First-principles data

formula, space group, functional, bulk modulus [GPa]
hexagonal PPdSr, P6₃/mmc, DFT-PBEsol, 83
orthorhombic AsCuIn₂Te₂, F222, PET-OMat-S+D3(BJ) (machine-learned potential), 50
tetragonal Au₅Pd₄, I4/mmm, EAM (force field), 175
CdBe3Te4, I-42m, DFT-PBEsol, 55